Q: What does r²SCAN+U give for LiCo2O4 (C2/c)?
A: The electrons per atom (filled shells, Co 3d) is 7.0, the band centre from the valence band top (filled shells, Co 3d) is -2.73 eV, the electrons per atom (filled shells, O 2p) is 5.0 and the band centre from the valence band top (filled shells, O 2p) is -3.24 eV.

Task: estimate the r²SCAN+U result for LaMoO4 (Cmcm).
Answer: gap slope with pressure -18.1 meV/GPa, calculated gap slope with log volume 1.50 eV, calculated least direct gap slope with log volume 1.54 eV, log moment slope with log volume 0.17 and hydrostatic bulk modulus 82.7 GPa